Simulation summary

Within GGA-PBE, Al1 Bi1 O6 Sc2 (space group R3, rhombohedral) (R3 site ordering, fraction of unlike pairs = 38%) (remark: doubtful: it includes the strain energy of another functional's geometry) is found to have a heat of formation of -2.71 eV atom⁻¹.

Mo1 Re1 S2 Te2 (space group P-6m2, hexagonal) was studied in MS2 (remark: doubtful: it includes the strain energy of another functional's geometry), where its heat of formation equals -0.33 eV atom⁻¹.

Within r²SCAN, Br4 F2 Na3 Sc1 (space group I4/mmm, tetragonal) is found to have a heat of formation of -2.36 eV atom⁻¹.

Au1 Ga1 Se2 (space group P3m1, trigonal) was studied in GGA-PBE, where its heat of formation equals -0.24 eV atom⁻¹.

Within PBE+U, CrMnO3F2 (space group Cmcm) is found to have a heat of formation of -2.07 eV atom⁻¹.

Within LAK, SnReS4 (space group P-6m2) (remark: doubtful: it includes the strain energy of another functional's geometry) is found to have a heat of formation of -0.18 eV atom⁻¹.

Co2 Ni1 Si6 (space group Cmcm, orthorhombic) was studied in GGA-PBE, where its heat of formation equals -0.45 eV atom⁻¹.

Within GGA-PBEsol, Ca1 Nd1 O5 V2 (space group P4/mmm, tetragonal) is found to have a heat of formation of -2.73 eV atom⁻¹.